DFT results

At the HSE level, Ge substituting for Cu in 2H-CuAlO2 (P63/mmc) (1 in 8) shows a calculated maximum gap around the Fermi energy of 0.857 eV and a calculated E_gap (HOMO-LUMO) of 0.000 eV. At the WC level, a N substitutional on O (N_O) (site 6 of 8) in SnO₂ (tin dioxide) (P1, #1) (with 12.5% nitrogen) (remark: doubtful: differences from other cells or methods may come from unequal k-meshes, smearings or other settings) shows a maximum local spin moment of 0.326 μ_B. According to MACE-MPA-0 (machine-learned potential), a Zn substitutional on Nb (Zn_Nb) in rhombohedral lithium niobate (R3c, #161) (1 out of 8) has a substitution energy of 10.1 eV. At the r²SCAN level, a (110) slab of RbSiH₃ (rubidium silanide) (P2₁/m, #11) (14.0 Å thick) shows an ionisation energy of 4.2 eV. According to HSE03, a (100) slab of MgAg₂Cu (I4/mmm, #139) (6.0 Å thick) (remark: doubtful: it includes the strain energy of another functional's geometry) has a γ_surf of 1.0 J/m^2. According to r²SCAN, a neutral P self-interstitial (Pᵢ) in Ca₃BPO₃ (P6₃/mmc, #194) (48-atom host supercell, chemical potentials taken from the elemental phases) has a defect formation energy of 1.4 eV. According to GGA-PBEsol, a (100) slab of BaTiNiAs₂ (I4̄m2, #119) (10.0 Å thick) has a maximum local spin moment of 0.488 μ_B. At the GGA-PBEsol level, a neutral Mg-on-Zn antisite (Mg_Zn) in MgPd₂Zn (I4/mmm, #139) (supercell size: 32 atoms) shows an electronic DOS in a window of about ±0.4 eV centered on the Fermi energy of 0.253 states/eV per atom.